DFT results

Within PET-MAD-S 1.6+D3(BJ) (machine-learned potential), Sb2STeSe [No. 10] is found to have a formation energy from the elements of -0.3 eV atom⁻¹. Within PBEsol, Rh2Ge [No. 189] is found to have a formation energy from the elements of -0.4 eV atom⁻¹.